Computed values

compound & system & functional & remark & E$_{diss}$ at 0 K [eV] \\
\hline
gas-phase dissociation Te(NHMe)(NEtMe)⁺ → Te(NEtMe)⁺ + NHMe & - & ωB97M-V//ωB97X-D3(BJ) & not checked against measurements; a ground state's spin is unsure; spin-contaminated; the ion is at best metastable & 2.29 \\
gas-phase dissociation CrO2(NEtMe)2⁺ → CrO(NEtMe)2⁺ + O & - & ωB97M-V//ωB97X-D3(BJ) & not checked against measurements; the double hybrid and the other functionals disagree; spin-contaminated & 4.28 \\
the gas-phase dissociation InCl2(iPr-amd)⁻ → InCl(iPr-amd)⁻ + Cl & iPr-amd: N,N'-diisopropylacetamidinato & ωB97M-V//ωB97X-D3(BJ) & not checked against measurements & 2.93 \\
gas-phase dissociation AsMe2(NEtMe)⁺ → AsMe(NEtMe)⁺ + CH3 & - & ωB97M-V//ωB97X-D3(BJ) & not checked against measurements & 1.63 \\
gas-phase dissociation Rh(NMe2)⁺ → Rh + NMe2⁺ (rearranged) & - & ωB97M-V//ωB97X-D3(BJ) & not checked against measurements; a ground state's spin is unsure; an atom's spin-orbit lowering may be too small & 1.32 \\
gas-phase dissociation CrCp(CO)(NO)⁺ → Cr(CO)(NO)⁺ + Cp & - & ωB97M-V//ωB97X-D3(BJ) & not checked against measurements; a ground state's spin is unsure; spin-contaminated & 3.43 \\